First-principles data

Within HISS, a near-interface arsenic vacancy in the Al<sub>2</sub>O<sub>3</sub>/Ga-terminated GaAs(001) stack (interface 1 (cation-terminated upper (001) face of GaAs under Al<sub>2</sub>O<sub>3</sub>), 1.7 Å into GaAs) (remark: one site in one model; one charge is only metastable; includes a wider rearrangement of the stack; the same calculation in HSE06 missed its lab check) is found to have a transition level above valence band of GaAs (+2/+1) of -0.18 eV.
a near-interface arsenic vacancy in the HfO<sub>2</sub>/Ga-terminated GaAs(001) stack (4.7 Å into the GaAs from interface 1, the upper cation-terminated (001) face of GaAs against HfO<sub>2</sub>, site bonded to 4 Ga) was studied in DFT (r2SCAN) (remark: one site in one model; not converged with the cell's size; the same calculation in HSE06 missed its lab check), where its transition level above valence band of GaAs (+1/-1) equals 0.45 eV.